Computed values

## Mo (molybdenum) (No. 229), randomly placed Cl atoms on Mo sites, 3.0 defects per 100 lattice sites
GGA-PBEsol results
shortest Cl–Cl distance: 2.72 angstrom
minimum Cl–Mo nearest-neighbor distance: 2.34 angstrom
shortest Mo–Mo distance: 2.61 angstrom